* 4H-SiC in P63mc, #186, Sb_i migration, path: the lowest for long-range travel within one plane, charge +3: r2SCAN (remark: a rival form or path lies close; not checked against measurements) pressure derivative of the migration barrier, dE_m/dP 2.1 Å3, dE_m/dε for in-plane biaxial strain, (001) plane (ε > 0 in tension) -113 meV/%, smallest signed change in migration barrier per unit tensile strain over all orientations, uniaxial stress along [100] -93 meV/%, max. dE_m/dε over orientations (uniaxial stress ∥ [100], tensile ε > 0) 50 meV/%
* beta-Ga2O3 in C2/m, #12, diffusion of the Sc_Ga-V_Ga complex, path: the lowest for long-range travel along one line, charge -3: r2SCAN (remark: depends on the cell's size; a rival form or path lies close; not checked against measurements) pressure derivative of the migration barrier, dE_m/dP 4.0 Å3, dE_m/dε for in-plane biaxial strain, (001) plane (ε > 0 in tension) 71 meV/%, strain coefficient of the migration energy under uniaxial tension along [100] 87 meV/%
* baddeleyite (ZrO2), Ca_i migration, path: the lowest for long-range travel within one plane, charge +2: HSE06 (remark: a rival form or path lies close; not checked against measurements) pressure derivative of the migration barrier, dE_m/dP 7.8 Å3, dE_m/dε for in-plane biaxial strain, (001) plane (ε > 0 in tension) -25 meV/%, strain coefficient of the migration energy under uniaxial tension along [100] -27 meV/%
* wurtzite AlN, Sb_i migration, path: the lowest for long-range travel within one plane, charge -1: r2SCAN (remark: depends on the cell's size; a rival form or path lies close; not checked against measurements) pressure derivative of the migration barrier, dE_m/dP 2.5 Å3, dE_m/dε for in-plane biaxial strain, (001) plane (ε > 0 in tension) 247 meV/%, smallest signed change in migration barrier per unit tensile strain over all orientations, uniaxial stress along [100] 83 meV/%, max. dE_m/dε over orientations (uniaxial stress ∥ [100], tensile ε > 0) 99 meV/%
* cubic Mo in Im-3m, #229, diffusion of the W_Mo-V_Mo complex, path: the lowest for long-range travel: RPBE (remark: a rival form or path lies close; the same calculation in PBEsol missed its lab check) pressure derivative of the migration barrier, dE_m/dP 0.1 Å3, lowest slope of migration energy vs. tensile biaxial strain in the (110) plane among hop orientations -41 meV/%, rate of change of the diffusion barrier with equibiaxial tensile strain in the (110) plane, highest value over orientations 36 meV/%, strain coefficient of the migration energy under uniaxial tension along [100] -1 meV/%
* α-Ti, diffusion of the Ru_Ti-V_Ti complex, path: the lowest for long-range travel: r2SCAN (remark: a rival form or path lies close; the same calculation in PBEsol missed its lab check) pressure derivative of the migration barrier, dE_m/dP 0.0 Å3, dE_m/dε for in-plane biaxial strain, (001) plane (ε > 0 in tension) 9 meV/%, smallest signed change in migration barrier per unit tensile strain over all orientations, uniaxial stress along [100] -29 meV/%, max. dE_m/dε over orientations (uniaxial stress ∥ [100], tensile ε > 0) 47 meV/%
* rocksalt TiN, diffusion of the Re_Ti-V_Ti complex, path: the lowest for long-range travel: PBEsol (remark: a rival form or path lies close; not checked against measurements) pressure derivative of the migration barrier, dE_m/dP 6.9 Å3, lowest slope of migration energy vs. tensile biaxial strain in the (001) plane among hop orientations -378 meV/%, rate of change of the diffusion barrier with equibiaxial tensile strain in the (001) plane, highest value over orientations -123 meV/%, smallest signed change in migration barrier per unit tensile strain over all orientations, uniaxial stress along [100] -157 meV/%, max. dE_m/dε over orientations (uniaxial stress ∥ [100], tensile ε > 0) 55 meV/%
* Au in Fm-3m, F migration by the interstitial mechanism, path: the lowest for long-range travel: PBEsol (remark: this method missed its lab check) pressure derivative of the migration barrier, dE_m/dP -0.6 Å3, lowest slope of migration energy vs. tensile biaxial strain in the (111) plane among hop orientations -34 meV/%, rate of change of the diffusion barrier with equibiaxial tensile strain in the (111) plane, highest value over orientations 16 meV/%, strain coefficient of the migration energy under uniaxial tension along [100] 0 meV/%